Computed values

| Compound | Space group | System | Theory | Remark | Drude plasma energy (along c) [eV] | Resistivity times mean free path, ρλ (along c) [10⁻¹⁶ Ω m²] |
|---|---|---|---|---|---|---|
| PtCoO2 | R-3m | +4.5% biaxial strain in the (0001) plane, other dimensions held | r²SCAN | doubtful | 0.131 | 28500 |